Ti5Al2C3 (space group R-3m), single cobalt impurity atom by DFT-r2SCAN -> ΔH_sol(Co) 1.10 eV, Co solution enthalpy at saturation 1.79 eV, ΔV_rel(Co) -3.0 Å³
Mo3N2 (space group R-3m), single cobalt impurity atom by DFT-r2SCAN -> ΔH_sol(Co) 0.89 eV, Co solution enthalpy at saturation 0.89 eV, ΔV_rel(Co) -3.6 Å³
Mn2FeGe5 (space group P-4n2), single cobalt impurity atom by DFT-r2SCAN -> ΔH_sol(Co) -0.05 eV, Co solution enthalpy at saturation 0.34 eV, ΔV_rel(Co) -0.9 Å³
TaRu7 (space group P-6m2), single cobalt impurity atom by DFT-r2SCAN -> ΔH_sol(Co) 0.32 eV, Co solution enthalpy at saturation 0.32 eV, ΔV_rel(Co) -6.6 Å³
Hf6N (space group P-31m), single cobalt impurity atom by DFT-r2SCAN -> ΔH_sol(Co) 1.33 eV, Co solution enthalpy at saturation 2.15 eV, ΔV_rel(Co) 10.1 Å³
Ta3GaC (space group Cmcm), dilute Co solute by DFT-r2SCAN -> ΔH_sol(Co) 0.62 eV, Co solution enthalpy at saturation 1.31 eV, ΔV_rel(Co) -2.1 Å³
Ta5NbC6 (space group C2/m), dilute Co solute by DFT-r2SCAN -> ΔH_sol(Co) 1.74 eV, Co solution enthalpy at saturation 1.74 eV, ΔV_rel(Co) -2.2 Å³
Hf5N4 (space group R-3m), single cobalt impurity atom by DFT-r2SCAN -> ΔH_sol(Co) 1.07 eV, Co solution enthalpy at saturation 1.54 eV, ΔV_rel(Co) 10.3 Å³
W8Cr (space group I4/mmm), single cobalt impurity atom by DFT-r2SCAN -> ΔH_sol(Co) 0.47 eV, Co solution enthalpy at saturation 0.47 eV, ΔV_rel(Co) 0.1 Å³
Zr4AlC3 (space group P63/mmc), dilute Co solute by DFT-r2SCAN -> ΔH_sol(Co) 1.42 eV, Co solution enthalpy at saturation 1.93 eV, ΔV_rel(Co) -2.6 Å³
MgSi (space group P21/m), single cobalt impurity atom by DFT-PBEsol -> ΔH_sol(Co) -0.01 eV, Co solution enthalpy at saturation 1.73 eV, ΔV_rel(Co) -3.9 Å³